We ran r²SCAN+D4 on C4N5S3 (P-1, triclinic) (-1% uniaxial deformation along [010]) and found that its density of states N(E) averaged over approximately EF ± 0.4 eV is 0.183 states/eV per atom, its strain energy Es is 0.123 meV/atom and its σ_uniaxial (tensile > 0) is -0.257 GPa.
We ran hybrid DFT (HSE06) on MnIrCoAl (P4/nmm, tetragonal) ([001] axis strained by +2.4%, remaining dimensions unchanged) and found that its density of states N(E) averaged over approximately EF ± 0.2 eV is 0.421 states/eV per atom, its spin polarisation in the vicinity of the Fermi level is -29.89 % and its maximum local spin moment is 3.852 Bohr magnetons.
We ran DFT (LDA) on SrCd3Ga2 (P6/mmm, hexagonal) (with the lattice vectors of SrAg3Ga2) and found that its density of states N(E) averaged over approximately EF ± 0.2 eV is 0.280 states/eV per atom.
When Si4C3Ge (Pm, monoclinic) is calculated with DFT (PBEsol), the cell parameter a is 5.408 Å, the b lattice parameter is 3.191 Å, the c-axis length is 5.785 Å, the ρ_calc is 3.676 g cm⁻³, the nearest-neighbor distance averaged over all atoms is 1.951 Å and the angle between the a and c axes of the conventional cell is 90.32 degrees.
We ran DFT (PBEsol) on MgZn3C4N8 (R-3m, rhombohedral) and found that its V/N is 10.6 Å^3/atom.
When MnFePtNi9 (P4mm, tetragonal) is calculated with LDA (VWN), the density of states N(E) averaged over approximately EF ± 0.4 eV is 1.285 states/eV per atom, the spin polarisation in the vicinity of the Fermi level is -21.33 % and the maximum local spin moment is 2.981 Bohr magnetons.
When Zr2GaB (R-3m, rhombohedral) is calculated with DFT (PBEsol), the lowest zone-center optical phonon frequency (negative if imaginary) is 142.6 cm-1.
When URuB4 (Cmmm) is calculated with DFT (r2SCAN), the V/N is 10.0 Å^3/atom.
We ran DFT (r2SCAN) on RuGaF6 (R-3, rhombohedral) and found that its bulk modulus is 48 GPa.
In the lab, Al2SiO5 (andalusite, Pnnm) at ambient pressure shows a band gap of 9.2 eV (300 K, normal-incidence specular reflectance). We ran DFT (PBEsol) on andalusite (Al2SiO5) (at a pressure of 8 GPa) and found that its calculated band gap Eg is 5.09 eV.
When Sn5S4Se6 (C2/m, monoclinic) is calculated with r²SCAN0, the calculated Eg (direct) is 2.445 eV.
When MoWC2 (P-6m2) (on the lattice of NbMoC2) is calculated with DFT (PBEsol), the density of states N(E) averaged over approximately EF ± 0.2 eV is 0.201 states/eV per atom, the mean Fermi speed is 4.918 10⁵ m/s, the Hill shear modulus is 246.3 GPa, the Young's modulus (Voigt–Reuss–Hill average) is 587.5 GPa, the elastic stiffness coefficient c11 is 587.9 GPa and the elastic stiffness coefficient c12 is 171.8 GPa.
Measurements on unstrained TlNiF3 (6H, P63/mmc) find a saturation moment per atom of 0.084 μB (77 K). We ran hybrid DFT (HSE06) on cubic perovskite TlNiF3 (Pm-3m) (+2% biaxial strain in the (110) plane, other dimensions held) and found that its net magnetic moment μ is 0.00 μB/atom.
We ran EAM (force field) on CoAg4Cu3 (P3m1, trigonal) and found that its lowest zone-center optical phonon frequency (negative if imaginary) is 31.56 cm-1.
We ran EV93 on Mn6ZnSn (Pm) (at 8 GPa) and found that its density of states N(E) averaged over approximately EF ± 0.2 eV is 0.873 states/eV per atom, its spin polarisation in the vicinity of the Fermi level is -15.22 % and its maximum local spin moment is 2.502 Bohr magnetons.
When Ni5Sn (Cmmm, orthorhombic) (under biaxial strain of +3% in the (001) plane, other dimensions fixed) is calculated with DFT (LDA), the density of states N(E) averaged over approximately EF ± 0.2 eV is 1.619 states/eV per atom.
When Au5Ag (P-62m, hexagonal) is calculated with DFT (LDA), the density of states N(E) averaged over approximately EF ± 0.2 eV is 0.295 states/eV per atom.
We ran DFT (PBEsol) on Hf4Ru3Co (Pmmm) (+1% biaxial strain in the (001) plane, other dimensions held) and found that its calculated band gap Eg is 0.00 eV.
We ran DFT (PBEsol) on Hf2CoCu3Al2 (P3m1, trigonal) (+0.8% uniaxial deformation along [11-20]) and found that its calculated band gap Eg is 0.00 eV.
When VFe6Ir (P4/mmm) is calculated with r²SCAN+SOC (remark: doubtful), the density of states N(E) averaged over approximately EF ± 0.2 eV is 0.446 states/eV per atom, the maximum local spin moment is 2.773 Bohr magnetons and the largest magnitude of the atomic orbital moment μL is 0.068 Bohr magnetons.
We ran DFT (PBEsol) on Na4GaCl5 (C2/m) (-2% biaxial strain in the (001) plane) and found that its V/N is 22.3 Å^3/atom.
When Nb6NiBi2 (P-62m, hexagonal) is calculated with DFT (PBEsol), the V/N is 18.6 Å^3/atom.
We ran DFT (r2SCAN) on CuFeS2 (I-4, tetragonal) and found that its net magnetic moment μ is 0.00 μB/atom.
When C26H28N4O2 (P2_1/c, monoclinic) (at a pressure of 0.5 GPa) is calculated with r²SCAN+D3(BJ) (remark: doubtful: the cell isn't fully relaxed), the calculated band gap Eg is 2.08 eV.